Calculated properties

Cs2NaCu2Cl6 in C2/m, no. 12 was studied in r²SCAN+U+rVV10, where its saturation magnetization equals 0.038 T and its spin polarisation P(EF) equals -100 %.
Within r²SCAN, BaMgSi in P4/nmm, no. 129 is found to have a dNN(Mg–Si) of 2.82 Å and a dNN(Ba–Si) of 3.46 Å.
KInPaCl6 in P-31c, no. 163 was studied in r²SCAN+rVV10, where its mean Bader charge on potassium atoms equals 0.87 e, its mean Bader charge on indium atoms equals 0.85 e, its mean Bader charge on protactinium atoms equals 2.49 e and its mean Bader charge on chlorine atoms equals -0.70 e.
Within r²SCAN, Sr3Mg8Zn3 in Immm, no. 71 is found to have a Fermi-level DOS projected onto Sr 4d orbitals (per eV per Sr atom) of 0.93 and a Fermi-level DOS projected onto Zn 3d orbitals (per eV per Zn atom) of 0.004.
La4SnBiTe2 in P2/m, no. 10 was studied in r²SCAN+rVV10, where its per-atom electron population of the occupied La(5d) states equals 2.0, its lanthanum 5d band centre (filled states only, Fermi level at zero) equals -2.53 eV, its per-atom electron population of the occupied La(4f) states equals 0.2, its lanthanum 4f band centre (filled states only, Fermi level at zero) equals -1.84 eV, its per-atom electron population of the occupied Sn(5s) states equals 1.4 and its tin 5s band centre (filled states only, Fermi level at zero) equals -6.85 eV.
PtCuZn2 in P4/mmm, no. 123 was studied in r²SCAN, where its magnitude of the Zn quadrupole coupling constant equals 11.9 MHz and its Zn NQR frequency ν_NQR (highest line) equals 3.51 MHz.
Within r²SCAN, RbAgPtF6 in P312, no. 149 is found to have a bulk/shear modulus ratio of 3.46, a longitudinal wave velocity of 2.59 km/s, a transverse sound velocity of 1.18 km/s, an average elastic wave velocity vm of 1.33 km/s, a θ_Debye of 148 K and a minimum lattice thermal conductivity of 0.38 W/m·K.
Within r²SCAN, CaCu2Ga5 in Immm, no. 71 is found to have an elastic constant C11 of 134 GPa, an elastic constant C12 of 51.8 GPa, an elastic constant C13 of 30.7 GPa, an elastic constant C22 of 158 GPa, an elastic constant C23 of 58.0 GPa and an elastic constant C33 of 136 GPa.